Calculated properties

Calculations on the (01-18) surface of SnSe2 [R-3m] (ending in Se (out of SnSe2) over SnSe (out of SnSe2) and SnSe2, from the bulk band edges) with HSE06 hybrid DFT yield a VBM depth below vacuum of 6.81 eV.
With r²SCAN+rVV10, we obtain for the (010) surface of MgCdTe2 [Pmn21] (ending in CdTe over CdTe, from the bulk band edges) a VBM depth below vacuum of 5.77 eV.
With r2SCAN meta-GGA, we obtain for LiYSiO4(1 2 -1) surface [P2_1/c, #14] (O-terminated, with O and 2 O beneath, from the bulk band edges) a VBM depth below vacuum of 7.52 eV.
With r2SCAN meta-GGA, we obtain for hexagonal yttrium indate(11-20) surface [P6_3cm, #185] (O-terminated, with 2 O, 3 In, 2 O, O and Y6O6 beneath, from the bulk band edges) a VBM depth below vacuum of 6.04 eV.
Calculations on the (010) surface of AgGaO2 [Pna21] (ending in O over AgGa, from the bulk band edges) with HSE06 hybrid DFT yield a VBM depth below vacuum of 7.46 eV.
Calculations on Al4V2O9(0001) surface [P-3c1, #165] (Al-terminated, with 3 O and Al beneath, from the bulk band edges) with HSE06 hybrid DFT yield a VBM depth below vacuum of 5.61 eV.
Calculations on the (100) surface of α-Hg3S2Cl2 [I213] (ending in half a plane of Cl over half a plane of Hg, half a plane of Cl and Hg, from the bulk band edges) with HSE06 hybrid DFT yield a VBM depth below vacuum of 7.69 eV.
Calculations on beta-lanthanum disulphide(0 1 0) surface (S-terminated, with La beneath, from the bulk band edges) with HSE06 hybrid DFT yield a VBM depth below vacuum of 5.97 eV.